| crystal | case | method | remark | result |
|---|---|---|---|---|
| reaction Mo(C6H6)2* → Mo(cyclo[CCHCHCHCHCH])(C6H6)* + H* on Mo(321) precovered with 10.8 O per nm² | 1.67 nm² cell | harmonic transition-state theory on rev-vdW-DF2 | this method missed its lab check on clean surfaces' barriers; includes a transfer of charge that depends on the cell, and is probably overstated; an adsorbed state may be short-lived; it may split as it lands; may be too fast, as any rise to the separated fragments isn't counted | log10 of the forward rate constant in s⁻¹ (200 °C) 5.6; log10 of the forward rate constant in s⁻¹ (300 °C) 6.8; log10 of the forward rate constant in s⁻¹ (400 °C) 7.6 |
| the reaction cyclo[CCHCHCHCH]* → cyclo[CCCHCHCH]* + H* on Sc/Si-terminated ScSi(010) (axes c < a < b) | - | harmonic transition-state theory on RPBE//rev-vdW-DF2 | - | log10 of the forward rate constant in s⁻¹ (200 °C) -1.2; log10 of the forward rate constant in s⁻¹ (300 °C) 1.3; log10 of the forward rate constant in s⁻¹ (400 °C) 3.1; log10 of the backward rate constant in s⁻¹ (300 °C, per site at unit coverages) 3.2 |
| surface reaction CH2C(C)O* → CH2CC* + O* over η2-CuAl(001) (Al/Cu termination, b < c < a setting) | - | harmonic transition-state theory on optB88-vdW//rev-vdW-DF2 | the same calculation in rev-vdW-DF2 missed its lab check on barriers; the surface itself rearranges | log10 of the forward rate constant in s⁻¹ (200 °C) 1.7; log10 of the forward rate constant in s⁻¹ (300 °C) 3.8; log10 of the forward rate constant in s⁻¹ (400 °C) 5.2; log10 of the backward rate constant in s⁻¹ (300 °C, per site at unit coverages) 0.9 |
| CF3CHO* → CF3CO* + H* on Ir(111) precovered with 3.9 N/nm² | 1.03 nm² cell | harmonic transition-state theory on RPBE//rev-vdW-DF2 | the reactant is unbound in this method, so this means little | log10 of the forward rate constant in s⁻¹ (200 °C) 11.9; log10 of the forward rate constant in s⁻¹ (300 °C) 12.0; log10 of the forward rate constant in s⁻¹ (400 °C) 12.1 |
| splitting of RhCl(PF3)2* into RhCl(PF3)* and PF3* on the (211) face of rhodium with preadsorbed silicon at 4.5 × 10¹⁴ cm⁻² | 1.78 nm² cell | harmonic transition-state theory on optB88-vdW//rev-vdW-DF2 | the same calculation in rev-vdW-DF2 missed its lab check on clean surfaces' barriers; a bond is so stretched that an adsorbate may be little more than its pieces; it may split as it lands; no saddle, as the path falls straight to the products; may be too fast, as any rise to the separated fragments isn't counted; further bonds break past the saddle | log10 of the forward rate constant in s⁻¹ (200 °C) 12.2; log10 of the forward rate constant in s⁻¹ (300 °C) 12.2; log10 of the forward rate constant in s⁻¹ (400 °C) 12.2 |
| reaction Sc(Me-amd)Cp2* → Sc(CH3NC(CH3)NCH2)Cp2* + H* on Al/Sc-terminated Al3Sc(111) precovered with 10.3 Sc per nm² | 2.03 nm² cell, Me-amd: N,N'-dimethylacetamidinate | harmonic transition-state theory on rev-vdW-DF2 | this method missed its lab check on clean surfaces' barriers; the program warned about an electronic state; an adsorbate's ring lies on the surface, and has nearly left its metal; an adsorbed state may be short-lived; it may split as it lands; may be too fast, as any rise to the separated fragments isn't counted; further bonds break past the saddle | log10 of the forward rate constant in s⁻¹ (200 °C) 12.0; log10 of the forward rate constant in s⁻¹ (300 °C) 12.1; log10 of the forward rate constant in s⁻¹ (400 °C) 12.3 |
| SiCl2I* → SiClI* + Cl* on Si/Ti-terminated Ti5Si3(0001) | - | harmonic transition-state theory on r2SCAN+rVV10//rev-vdW-DF2 | the same calculation in rev-vdW-DF2 missed its lab check on barriers; run without spin, with rev-vdW-DF2's change with spin added; the program warned about an electronic state; the barrier may be too low, as DFT didn't follow the whole path | log10 of the forward rate constant in s⁻¹ (200 °C) 5.1; log10 of the forward rate constant in s⁻¹ (300 °C) 6.4; log10 of the forward rate constant in s⁻¹ (400 °C) 7.4; log10 of the backward rate constant in s⁻¹ (300 °C, per site at unit coverages) -6.5 |
| reaction between surface-bound Ta(CH3)3(NH)Cl2 and one hydrogen adatom to give Ta(CH3)2(NH)Cl2 and CH4, both adsorbed, on the N-terminated (10-11) face of epsilon-phase TaN | - | harmonic transition-state theory on rev-vdW-DF2 | this method missed its lab check on barriers; the path may rise further; a lower path, on which other bonds change too, may exist; only an estimate, as no saddle converged | log10 of the forward rate constant in s⁻¹ (200 °C, per site at unit coverages) -5.0; log10 of the forward rate constant in s⁻¹ (300 °C, per site at unit coverages) -1.7; log10 of the forward rate constant in s⁻¹ (400 °C, per site at unit coverages) 0.7; log10 of the backward rate constant in s⁻¹ (300 °C, per site at unit coverages) -10.8 |
| the reaction Ni(CH2CCH2)(Cp)* → Ni(Cp)* + CH2CCH2* on Ni-terminated δ-Ni2Si(100) (axes b < a < c) | - | harmonic transition-state theory on rev-vdW-DF2 | this method missed its lab check on barriers; an adsorbate's ring lies on the surface, and has nearly left its metal | log10 of the forward rate constant in s⁻¹ (200 °C) 9.4; log10 of the forward rate constant in s⁻¹ (300 °C) 10.0; log10 of the forward rate constant in s⁻¹ (400 °C) 10.4 |
| the reaction Co(PF3)* → Co* + PF3* on Co/Si-terminated CoSi2(110) | - | harmonic transition-state theory on RPBE//rev-vdW-DF2 | - | log10 of the forward rate constant in s⁻¹ (200 °C) 3.7; log10 of the forward rate constant in s⁻¹ (300 °C) 5.2; log10 of the forward rate constant in s⁻¹ (400 °C) 6.3; log10 of the backward rate constant in s⁻¹ (300 °C, per site at unit coverages) 3.2 |
| *Mo(NH2)I4 → *MoI4 + *NH2 on β-Mo2N(001) (Mo/N-terminated) | - | harmonic transition-state theory on r2SCAN+rVV10//rev-vdW-DF2 | the same calculation in rev-vdW-DF2 missed its lab check on barriers; close to its periodic image, so may depend on the cell's size; only an estimate, as no saddle converged; a reactant or product has no intact minimum; further bonds break past the saddle | log10 of the forward rate constant in s⁻¹ (200 °C) 5.9; log10 of the forward rate constant in s⁻¹ (300 °C) 7.3; log10 of the forward rate constant in s⁻¹ (400 °C) 8.2 |
| reaction SiH* → H* + Si* on Si-terminated Mo3Si(110) precovered with 8.9 C per nm² | 1.35 nm² cell | harmonic transition-state theory on optB88-vdW//rev-vdW-DF2 | the same calculation in rev-vdW-DF2 missed its lab check on clean surfaces' barriers; the surface itself rearranges; the layer rearranges into a higher form than its reference, and a lower one may exist; the barrier may be far too high, as the path may not begin at the reactant's lowest pose; may include a further rebuilding of the surface | log10 of the forward rate constant in s⁻¹ (200 °C) 2.5; log10 of the forward rate constant in s⁻¹ (300 °C) 4.4; log10 of the forward rate constant in s⁻¹ (400 °C) 5.6 |
| the reaction Al(CH3)3Br* + ZrBr3* → Al(CH3)2Br* + Zr(CH3)Br3* on Al-terminated D023-ZrAl3(110) | - | harmonic transition-state theory on optB88-vdW//rev-vdW-DF2 | the same calculation in rev-vdW-DF2 missed its lab check on barriers; the saddle is only one stage's, and another may be higher; DFT didn't follow the whole path | log10 of the forward rate constant in s⁻¹ (200 °C, per site at unit coverages) 9.1; log10 of the forward rate constant in s⁻¹ (300 °C, per site at unit coverages) 9.5; log10 of the forward rate constant in s⁻¹ (400 °C, per site at unit coverages) 9.7; log10 of the backward rate constant in s⁻¹ (300 °C, per site at unit coverages) 3.8 |
| decomposition of surface-bound SiF2N(CH3)2 to surface-bound N(CH3)2 and SiF2 on silicon-terminated Mo5Si3(110) | - | harmonic transition-state theory on r2SCAN+rVV10//rev-vdW-DF2 | the same calculation in rev-vdW-DF2 missed its lab check on barriers | log10 of the forward rate constant in s⁻¹ (200 °C) 5.2; log10 of the forward rate constant in s⁻¹ (300 °C) 6.8; log10 of the forward rate constant in s⁻¹ (400 °C) 7.9; log10 of the backward rate constant in s⁻¹ (300 °C, per site at unit coverages) 4.2 |
| reaction Ru(CH3)Cp(CO)2* → Ru(CH2)Cp(CO)2* + H* on Ru(0001) precovered with 10.1 H per nm² | 1.59 nm² cell | harmonic transition-state theory on optB88-vdW//rev-vdW-DF2 | the same calculation in rev-vdW-DF2 missed its lab check on clean surfaces' barriers; the search may have missed a lower arrangement of the layer; may be too fast, as any rise to the separated fragments isn't counted | log10 of the forward rate constant in s⁻¹ (200 °C) 7.8; log10 of the forward rate constant in s⁻¹ (300 °C) 8.7; log10 of the forward rate constant in s⁻¹ (400 °C) 9.3; log10 of the reaction probability per collision from the gas (300 °C, if the layer doesn't block it) 0.0 |
| reaction NiCp2* → Ni(Cp)* + (Cp)* on Ni/Si-terminated NiSi(111) precovered with 2.6 N(CH3)2 per nm² | 1.54 nm² cell | harmonic transition-state theory on optB88-vdW//rev-vdW-DF2 | the same calculation in rev-vdW-DF2 missed its lab check on clean surfaces' barriers; only an estimate, as no saddle converged; may be too fast, as any rise to the separated fragments isn't counted | log10 of the forward rate constant in s⁻¹ (200 °C) -0.2; log10 of the forward rate constant in s⁻¹ (300 °C) 2.1; log10 of the forward rate constant in s⁻¹ (400 °C) 3.7 |